Computed values

[r2SCAN+D3(BJ)] ordered InSbS1.5Te1.5 in P2/m, lattice fixed to that of Bi2Sb2S3Te3: computed band-gap energy = 0.00 eV
[PET-OMAD-S (machine-learned potential)] ordered NbMo0.5W0.5S5 in P-4m2 (remark: without LO-TO splitting): highest optical phonon frequency at Γ = 504 cm-1